{"formula": "Si3N4 (amorphous)", "xc": "HSE06 on r2SCAN+rVV10 cells", "remark": "a learned potential made the glass", "computed band gap including tail states [eV]": 4.31}
{"formula": "H2_ads → 2 H_ads on Ir(111) (preadsorbed acac, 3.1 nm⁻²)", "case": "1.61 nm² cell, acac: acetylacetonate", "xc": "optB88-vdW//rev-vdW-DF2", "remark": "the same calculation in rev-vdW-DF2 missed its lab check on clean surfaces' barriers; the layer has a lower arrangement that the search missed; the search may have missed a lower arrangement of the layer; no saddle, as the path falls straight to the products", "E_a,app along the proposed path (gas-phase reactant as reference) [eV]": -0.04}
{"formula": "Al2O3(0001) (α phase, bare surface)", "case": "reaction AlCl3* + pyridine(g) → AlCl3(py)* (py = pyridine) at a top Al atom (originally bonded to 3 O), surface area of 1.37 nm² per cell", "xc": "RPBE//r2SCAN+rVV10", "remark": "not checked against measurements; a state may be metastable", "reaction energy of the ligand uptake step [eV]": 1.92}
{"formula": "CH3C(N)NH on the mixed aluminum/cobalt-terminated CoAl (110) surface", "xc": "rev-vdW-DF2", "q_ads (Bader) [e]": -1.45, "work-function difference between the surface with and without the adsorbate, one adsorbate per 0.91 nm² [eV]": -0.89, "highest harmonic vibrational frequency of the adsorbate [cm^-1]": 3352}
{"formula": "Co segregant at the Ta-terminated Rh(111)/WC-type TaN(0001) coincidence interface", "case": "1.00 nm² of interface per solute atom, surface cell ratio 16:13, relative rotation 13.9°, residual TaN strain 1.5% / 1.5%", "xc": "DFT (r2SCAN)", "remark": "this method missed its lab check; an idealized interface, with no sites tried inside the TaN; the host has moments that may be an artifact; the conductor would break within itself first", "solute-induced change in the work of separation per solute atom in the Rice-Wang model, solute on the TaN side after fracture (negative = embrittling) [eV]": -0.19, "change in work of separation per unit area, solute on the TaN fracture surface [J/m2]": -0.03}
{"formula": "4H-SiC", "case": "Va(C) defect, 4H polytype, charge 0, on the C site with 4 Si at 1.89 Å, atom: C with 4 Si at 1.89 to 1.98 Å, 3.0 Å from the defect", "xc": "HSE06 ΔSCF on r2SCAN geometries", "remark": "such values missed their lab check", "C 1s binding energy shift with respect to the corresponding site in the pristine bulk [eV]": 0.28, "C 1s XPS chemical shift vs. the mean of all carbon sites in the defect-free crystal [eV]": 0.31}
{"formula": "the gas-phase dissociative ionization e⁻ + 4-NCC6H4NH2 → C6H6N⁺ (SMILES Nc1cc[c]cc1) + CN + 2 e⁻", "case": "parent molecule: 4-aminobenzonitrile", "xc": "PBE0-D3(BJ)//ωB97X-D3(BJ)", "thermodynamic threshold energy at 0 K [eV]": 13.58}
{"formula": "amorphous phosphosilicate with a 1:8 phosphorus-to-silicon atom ratio (represented by Si32P4O74)", "case": "reaction P=O + NH3 → P(NH2)-OH of one molecule with one P=O bond, at one 1.45 Å bond picked for a low transition state and for a low product, with the attacked P bonded to 4 O, and the double bond's O to 1 P", "xc": "rev-vdW-DF2 on r2SCAN+rVV10 geometries", "remark": "barely checked against measurements; the glass is a bond-switching model; probably about 0.2 eV too low, to judge by coupled cluster on molecules", "transition state energy E_TS (referenced to the free gas and pristine glass) [eV]": 1.21}
{"formula": "O vacancy in low-density a-InGaZnO4 (density 5.24 g/cm³)", "case": "average over 3 sites with 1 Ga + 2 Zn around the O site, E_F at the CBM, relative to ½O2", "xc": "hybrid DFT (HSE06)", "remark": "a learned potential made the glass; not checked against measurements", "energy required to form the defect in charge state 0 [eV]": 3.64}
{"formula": "NF3 on amorphous SiO2 with 4.1 Si-CH3 groups/nm²", "case": "coverage 0.69 per nm², reacted: split into CH3NF2 (with CH3 from the surface, unbound) and F (on Si), 1 F-N bond opened", "xc": "HSE06-D3//r2SCAN+rVV10", "remark": "not checked against measurements; one small patch, and a learned potential made the glass; other products may be lower", "ΔE_ads, reactive, from the gas phase (exothermic < 0) [eV]": -3.37}
{"formula": "SiO2/4H-SiC(11-20) system with nitrogen incorporation", "case": "C atom (bonded to 1 H at 1.08 Å and 3 Si at 1.85 to 1.89 Å; bonded to the added H; 2.2 Å into the 4H-SiC from the interface) at a Si vacancy with added 4 H (charge 0; 1.9 Å into the 4H-SiC from the interface) in a stack", "xc": "r2SCAN ΔSCF on HSE06 geometries", "remark": "atoms' shifts narrowly missed their lab check; one small model of the interface", "C 1s core-level shift relative to the same atom in the defect-free structure [eV]": -0.02}
{"formula": "gas-phase reaction Al(Me-amd)I2 → Al(CH3NC(CH3)NCH2)I2 + H", "case": "Me-amd: N,N'-dimethylacetamidinate", "xc": "a collision-limit estimate on ωB97M-V//PBE0-D3(BJ) with Lindemann falloff", "remark": "not checked against measurements", "upper-limit log10 k (k in s⁻¹) at 300 °C with 100 Pa of N2 as bath gas": -17.6}
{"formula": "intermediate in the aqueous cleavage of the Si-Cl bond of Si(OH)3-Cl by water", "case": "3 further explicit waters, in pure water, associative path; at this point: adduct", "xc": "ωB97M-V/SMD//B3LYP-D4", "Si–Cl(leaving group) Wiberg bond index": 0.47, "IAO atomic charge at the Si centre [e]": 1.81, "intrinsic atomic orbital (IAO) charge of the departing chlorine [e]": -0.62}
{"formula": "cubic Y2O3", "case": "Pd(i) defect, using elemental reference phases for the atomic chemical potentials", "xc": "hybrid DFT (HSE06)", "remark": "a lower state may be missing; a hybrid suits this metal reservoir poorly; not checked against measurements", "E_form at the VBM (q = 0) [eV]": 3.44, "E_form at the VBM (q = -2) [eV]": 13.18, "E_form at the VBM (q = -3) [eV]": 18.80}
{"formula": "cyclo[CCCHCHCH] adsorbed on Mo(110) precovered with 10.7 O per nm²", "case": "1.12 nm² cell", "xc": "r2SCAN+rVV10//rev-vdW-DF2", "remark": "the same calculation in rev-vdW-DF2 missed its lab check on clean surfaces; the layer has a lower arrangement that the search missed", "E_f (vs. CH4(g), H2(g)) [eV]": 5.76, "shift in adsorption energy vs. the clean surface (positive if weaker) [eV]": 1.13}
{"formula": "the reaction CHNH* → CNH* + H* on Rh(111)", "xc": "harmonic transition-state theory on RPBE//rev-vdW-DF2", "lg(k_fwd/s⁻¹) at 200 °C": 7.1, "lg(k_fwd/s⁻¹) at 300 °C": 8.2, "lg(k_fwd/s⁻¹) at 400 °C": 9.0, "lg(k_rev/s⁻¹) at 300 °C, site-normalised, unit coverages": 4.2}